First-principles data

Formula	Case	Method	Remark	Result
SiH2I2 adsorbed on the bare a-InGaZnO4 surface (a = amorphous)	coverage 0.86 per nm², intact	RPBE-D3//r2SCAN+rVV10	not checked against measurements; one small patch, and a learned potential made the glass; at best metastable, as a reacted form is lower in r2SCAN+rVV10	adsorption energy, negative when adsorption is favourable -1.10 eV
SiCl4 on clean Si0.5Ge0.5(100)-p(2×2) with buckled dimers	coverage 0.82 per nm², intact	ωB97M-V//r2SCAN+rVV10	the same calculation in r2SCAN+rVV10 missed its lab check; one random arrangement of the alloy; at best metastable, as a reacted form is lower in r2SCAN+rVV10	adsorption energy, negative when adsorption is favourable -0.58 eV
adsorbed HfCl4 on bare Rh(111)	coverage 1.01 per nm², intact	vdW-DF2	the same calculation in r2SCAN+rVV10 missed its lab check	adsorption energy, negative when adsorption is favourable -1.21 eV
SiMe3Cl adsorbed on amorphous HfO2 with 6.7 F per nm²	coverage 0.84 per nm², intact	ωB97M-V//r2SCAN+rVV10	not checked against measurements; one small patch, and a learned potential made the glass; the surface is metastable, as it has a lower form	adsorption energy, negative when adsorption is favourable -1.03 eV
CO2(ads) on Mo5Si3(110) with Si termination	-	optB88-vdW//rev-vdW-DF2	the same calculation in rev-vdW-DF2 missed its lab check	surface binding energy of the adsorbate, E_b (negative if bound) -0.67 eV; E_f [H2O(g)/CH4(g)/H2(g) reference] 1.20 eV
dried amorphous SiO2 with strained, exposed Si sites, 1.4 free OH/nm² and adsorbed BCl3	coverage 0.69 per nm², intact	r2SCAN+rVV10	this method missed its lab check; one small patch, and a learned potential made the glass; the surface is metastable, as it has a lower form; at best metastable, as a reacted form is lower in r2SCAN+rVV10	adsorption energy, negative when adsorption is favourable -0.55 eV
ZnMe2 adsorbed on Si(100)-(2×1), with one H on each dimer atom	coverage 0.85 per nm², intact	RPBE-D3//r2SCAN+rVV10	not checked against measurements; at best metastable, as a reacted form is lower in r2SCAN+rVV10	adsorption energy, negative when adsorption is favourable -0.39 eV
Al(C2H5)2Cl on Al/Sc-terminated Al3Sc(111)	-	optB88-vdW//rev-vdW-DF2	the same calculation in rev-vdW-DF2 missed its lab check	surface binding energy of the adsorbate, E_b (negative if bound) -1.77 eV; formation energy (reference phases: Al(s), CH4(g), HCl(g), H2(g)) -0.27 eV
C2H6 adsorbed on the clean anatase TiO2(101) surface	coverage 0.86 per nm², intact	HSE06-D3//r2SCAN+rVV10	-	adsorption energy, negative when adsorption is favourable -0.38 eV
MoF6 adsorbed on TiN(111), with a full layer of NH in the places of the next N	coverage 1.08 per nm², intact	r2SCAN+rVV10	not checked against measurements; an idealized termination	adsorption energy, negative when adsorption is favourable -2.10 eV
CpH adsorbed on Al-terminated θ-CuAl2(001)	-	RPBE//rev-vdW-DF2	the same calculation in rev-vdW-DF2 missed its lab check	surface binding energy of the adsorbate, E_b (negative if bound) -0.62 eV; formation energy (reference species: CH4(g), H2(g)) 5.88 eV
SiMe3(NEt2) adsorbed on bare Mo(110)	coverage 0.89 per nm², intact	r2SCAN+rVV10	this method missed its lab check	adsorption energy, negative when adsorption is favourable -1.18 eV
CH2CO/Ru(10-15) adsorption system	-	rev-vdW-DF2	this method missed its lab check	surface binding energy of the adsorbate, E_b (negative if bound) -2.38 eV; E_f [CH4(g)/H2O(g)/H2(g) reference] 1.48 eV
MoOCl2 adsorbed on the (110) facet of tetragonal-phase MoSi2 terminated by molybdenum and silicon	-	RPBE//rev-vdW-DF2	the same calculation in rev-vdW-DF2 missed its lab check	surface binding energy of the adsorbate, E_b (negative if bound) -2.73 eV; formation energy (reference phases: Mo(s), HCl(g), H2O(g), H2(g)) -2.15 eV
SiHMe3 adsorbed on hydroxylated hexagonal La2O3(0001), with 10.0 OH per nm²	coverage 0.83 per nm², intact	RPBE-D3//r2SCAN+rVV10	not checked against measurements; one of several forms of this termination; the surface is metastable, as it has a lower form	adsorption energy, negative when adsorption is favourable -0.54 eV
AlMe3 adsorbed on amorphous Al2O3 with 7.2 F per nm²	coverage 0.90 per nm², intact	r2SCAN+rVV10	not checked against measurements; partly dissociated, with a bond stretched by over 18%; one small patch, and a learned potential made the glass; counts from the monomer, though the vapour can be largely dimers; the surface is metastable, as it has a lower form; at best metastable, as a reacted form is lower in r2SCAN+rVV10; a bond of the surface opens	adsorption energy, negative when adsorption is favourable -1.47 eV
Al(CH3)3 adsorbed on (110)-oriented, Al/Ni-terminated NiAl after prior adsorption of 3.2 CH2CHCH2 per nm²	0.94 nm² cell	optB88-vdW//rev-vdW-DF2	the same calculation in rev-vdW-DF2 missed its lab check on clean surfaces	surface binding energy of the adsorbate, E_b (negative if bound) -0.68 eV
AlHMe2 adsorbed on bare CoSi2(111), ending in a Si-Co-Si trilayer	coverage 0.91 per nm², intact	r2SCAN+rVV10	not checked against measurements; counts from the monomer, though the vapour can be largely dimers; at best metastable, as a reacted form is lower in r2SCAN+rVV10	adsorption energy, negative when adsorption is favourable -0.31 eV
Ge(100)-(2×1) with one H on each dimer atom and adsorbed PH3	coverage 0.78 per nm², intact	HSE06-D3//r2SCAN+rVV10	not checked against measurements	adsorption energy, negative when adsorption is favourable -0.34 eV
Mo(CO)6 adsorption complex on an isolated two-dimensional MoS2 single layer	coverage 0.72 per nm², intact	r2SCAN+rVV10	not checked against measurements	adsorption energy, negative when adsorption is favourable -0.37 eV
SiH3F on Ni/Si-terminated NiSi(111)	-	RPBE//rev-vdW-DF2	the same calculation in rev-vdW-DF2 missed its lab check	surface binding energy of the adsorbate, E_b (negative if bound) 0.13 eV; E_f [HF(g)/SiH4(g)/H2(g) reference] -0.85 eV
GeH4 adsorption complex on an isolated two-dimensional WSe2 single layer	coverage 0.66 per nm², intact	r2SCAN+rVV10	not checked against measurements	adsorption energy, negative when adsorption is favourable -0.19 eV
Ru(EtCp)2 adsorbed on bare Cu2O(111)	coverage 0.81 per nm², intact	rev-vdW-DF2//r2SCAN+rVV10	not checked against measurements; the surface is metastable, as it has a lower form	adsorption energy, negative when adsorption is favourable -1.39 eV
Zr(NEtMe)4 adsorbed on β-Si3N4(0001) with 6.0 F and 6.0 NH per nm²	coverage 0.67 per nm², intact	ωB97M-V//r2SCAN+rVV10	not checked against measurements	adsorption energy, negative when adsorption is favourable -0.83 eV